Calculated properties

optB88-vdW//rev-vdW-DF2 run on the reaction cyclo[C(CF3)CHC(CF3)OSiHO]* → cyclo[C(CF3)CHC(CF3)OSiO]* + H* on Ir(111) (remark: not checked against measurements) finished: reaction energy (each species adsorbed separately) = 0.25 eV
PBEsol on HSE06 geometries run on magnesium monoxide (MgO) (space group Fm3̄m), Ga at the Mg position neighboring the H interstitial, charge +1, spin 1/2, about C4v symmetry, nucleus: O with 1 Ga at 1.85 Å and 5 Mg at 2.11 to 2.17 Å, 3.55 Å from the atom with the most spin (remark: this charge is never the stable one) finished: isotropic ¹⁷O hyperfine coupling a = -12.3 MHz, axial ¹⁷O hyperfine coupling b (A∥ = a + 2b) = -1.73 MHz, quadrupole coupling eQVzz/h of ¹⁷O = -2.80 MHz, net spin on the atom (in its Voronoi cell) = 0.009 electrons
PBEsol on r²SCAN geometries run on La interstitial in a-Zr₂Al₂O₇, q = +3, mean over supercells (remark: not checked against measurements; a learned potential made the glass; a lower path may be missing) finished: barrier to migrate 10 Å from its lowest site = 5.44 eV
HSE06 hybrid DFT run on Si DB (N_3 back-bonds) with added H, Si₃N₄ on polar Al₀.₂₅Ga₀.₇₅N, near-interface, N-face (0001̄) Al₀.₂₅Ga₀.₇₅N/a-Si₃N₄ interface 2, 5.1 Å into the Si₃N₄ (remark: one site in one model; a lower structure may be missing; a form with H as a separate proton is probably lower; not checked against measurements) finished: binding energy (positive if bound) relative to a free H atom (charge 0 before and after) = 4.00 eV, binding energy (positive if bound) relative to a free H atom (Fermi level at the VBM of Al0.25Ga0.75N) = 2.15 eV
r²SCAN+rVV10//rev-vdW-DF2 run on bond scission in Ti(CH₃)Cl₃* to give TiCl₃* and CH₃* on Al-terminated Al₃Ti(110) with a pre-existing H adlayer of 17.1 atoms per nm², 1.4 nm² of surface per periodic cell (remark: the same calculation in rev-vdW-DF2 missed its lab check on clean surfaces' barriers; the saddle has no imaginary mode on a rigid slab; the layer rearranges into a higher form than its reference, and a lower one may exist; the search may have missed a lower arrangement of the layer) finished: activation barrier from the adsorbed reactant = 0.04 eV
HSE06 hybrid DFT run on diamond-cubic Ge (space group Fd-3m), In on Ge's site next to N on Ge's site, net spin 0 μB at charge 0 and 1 μB at charge -1 (remark: depends on the cell's size; such values missed their lab check) finished: emission width at 0 K (electron capture at charge 0) = 0.05 eV, emission width at 0 K (hole capture at charge -1) = 0.06 eV
PBE0-D3(BJ)//ωB97X-D3(BJ) run on gas-phase reaction of RhCl(CO)₂ with CH₃C(O)OH to form Rh(CH₃C(O)O)(CO)₂ by proton transfer and HCl elimination (remark: the same calculation in ωB97M-V missed its lab check on transition metals' reaction enthalpies) finished: reaction enthalpy at 298 K = -32.2 kJ/mol
HSE06 hybrid DFT run on interstitial oxygen near the interface between amorphous SiO₂ and the underlying amorphous InGaZnO₄, 1.2 Å into the amorphous InGaZnO4 from interface 1, bonded to 1 In + 1 O at charge +2, bonded to 2 Ga + 1 In at charge -2 (remark: one site in one model; this method missed its lab check) finished: isotropic O-17 hyperfine coupling of the atom with the most spin (charge state +2) = -43.3 MHz